Simulation summary

crystal	symmetry	functional	volume per atom [Å³ per atom]
Zr6AgGa	Pm-3	SevenNet-l3i5 (machine-learned potential)	21.3
tetragonal SnInAgO4	I-4	r2SCAN meta-GGA	18.2
orthorhombic Co3FeCr2Ta6	Immm	DFT (PBEsol)	14.1
cubic Al4NbLa	F-43m	DFT (PBEsol)	18.8